Simulation summary

formula  symmetry  system  functional  remark  highest zone-center phonon [cm⁻¹]
ordered InGa0.5Al0.5Sb0.5As2.5  Cm, monoclinic  +3% uniaxial strain along [001]  SevenNet-0 (machine-learned potential)  without LO-TO splitting  292
YRh3P  I4mm, tetragonal  -  r²SCAN  without LO-TO splitting  464